First-principles data

compound	space group	system	theory	result	experiment
KGaSnSe4	P2	-	r²SCAN	theoretical density 4.11 g/cm³; cohesive energy (E_coh) 3.23 eV atom⁻¹	KGaSnSe4 (γ, cubic, Pa-3): density = 4.347 g/cm³ (calculated from X-ray cell)
GdYI6	R-3	-	r2SCAN+rVV10	V/N 41.1 Å³/atom	-
Mn3FeIr6	P4/mmm	-	r²SCAN	E_form -0.29 eV atom⁻¹	-
Fe2NiIrPt	R3m	-	r²SCAN	V/N 13.1 Å³/atom	-
NaH2IO5	P-1	-	r2SCAN+rVV10	G 18 GPa; Young's modulus 45 GPa	-
KMnGa2As	P4/mmm	-	r²SCAN	theoretical density 4.68 g/cm³; formation energy ΔE_cp relative to the most competing phases 26 meV/atom; cohesive energy (E_coh) 2.94 eV atom⁻¹; DOS(E_F) 0.17 per eV per atom	-
TlRh2SbO6	C2/m	-	HSE	calculated smallest direct gap 3.34 eV	-
Cs5CuSb2	R-3m	-	r²SCAN	theoretical density 4.51 g/cm³; formation energy ΔE_cp relative to the most competing phases -4 meV/atom; cohesive energy (E_coh) 2.04 eV atom⁻¹	-
LiMgPtAs	F-43m	spin polarisation off	r²SCAN	theoretical density 8.05 g/cm³; cohesive energy (E_coh) 3.48 eV atom⁻¹; DOS(E_F) 0.30 per eV per atom	-
MnSi2O5	C2/c	-	r2SCAN+U	magnetic moment per atom 0.00 μ_B/atom	-
AgAl2Cl7	Cc	-	r2SCAN+rVV10	E_form -1.59 eV atom⁻¹	-
PbRe2O8	P-3m1	-	r2SCANh	calculated smallest direct gap 5.16 eV; calculated band gap including spin-orbit coupling 4.65 eV; theoretical density 6.14 g/cm³; formation energy ΔE_cp relative to the most competing phases 32 meV/atom	PbRe2O8 (phase not stated): density = 6.93 g/cm³
KAsSe2	Cc	-	GGA-PBE	theoretical density 3.29 g/cm³; formation energy ΔE_cp relative to the most competing phases -20 meV/atom; cohesive energy (E_coh) 2.90 eV atom⁻¹	-
CaCo2Si5	P4mm	-	r²SCAN	E_form -0.35 eV atom⁻¹	-
Ba2CaBr6	Fm-3m	-	GGA-PBE	theoretical density 4.35 g/cm³; formation energy ΔE_cp relative to the most competing phases 203 meV/atom; cohesive energy (E_coh) 3.55 eV atom⁻¹	-
HfW4C5	P63/mmc	-	r²SCAN	magnetic moment per atom 0.00 μ_B/atom	-